First-principles data

formula & symmetry & theory & result \\
\hline
NbRh₂Ir & P4/mmm, tetragonal & r2SCAN & nearest neighbours (Nb–Ir) 2.73 Å; nearest neighbours (Rh–Rh) 2.73 Å \\
CaMo₂O(PO₄)₂ & Pnma, orthorhombic & r2SCAN+U & electron density of states mass 3.6 m_e; effective density of conduction states at 300 K 1.7e+20 per cm³; distance to the next conduction band of its spin 0.35 eV; hole mass 3.5 m_e; hole density of states mass 4.7 m_e; effective density of valence states at 300 K 2.6e+20 per cm³ \\
TaV₁₄Mo & Cmmm, orthorhombic & r2SCAN & volume 13.9 Å³ per atom \\
PbAcO2Cl & I4mm & r2SCAN+rVV10 shifted to the HSE06 gap & onset of direct absorption at 1 per μm 4.21 eV; calculated onset above band gap 0.56 eV; onset of direct absorption at 10 per μm 4.56 eV; direct absorption at 589 nm 0.00 per μm; efficiency of an ideal solar cell 0.5 μm thick by direct absorption 0.0 % \\